Calculated properties

r2SCAN with HSE06 band edges gives interstitial Fe in ZrO2 (P42/nmc) (remark: further charges may be stable) a transition level above valence band (+1/0) of 4.83 eV and a transition level below conduction band (+1/0) of 0.88 eV.
hybrid DFT (HSE06) predicts that an Al interstitial (Al_i) in InAl2As3 (Cc, #9) (remark: further charges may be stable) has a transition level above valence band (+3/+2) of 0.89 eV, a transition level below conduction band (+3/+2) of 1.14 eV, a transition level above valence band (+2/+1) of 1.21 eV, a transition level below conduction band (+2/+1) of 0.83 eV, a transition level above valence band (+1/0) of 2.02 eV and a transition level below conduction band (+1/0) of 0.01 eV.